First-principles data

| formula | symmetry | theory | bulk modulus [GPa] |
|---|---|---|---|
| Ca₅La₂O₈ | Immm, No. 71 | r²SCAN | 96 |
| ZrRu₄Ga₃ | R3̄m, No. 166 | r²SCAN | 215 |